At the r²SCAN+rVV10 level, the reaction Ga-O + NH3 → Ga-NH2 + H-O of one molecule with one Ga-O bond in a-InGaZnO₄ (at one 1.85 Å bond picked for a low product, with the attacked Ga bonded to 5 O, and the leaving O to 1 Ga and 2 In at angles of 97° and 150° to the bond, before the molecule comes) (remark: a learned potential made the glass) shows a Bader effective charge of the Ga being attacked of 1.92 e and a net Bader charge on the departing O of -1.31 e.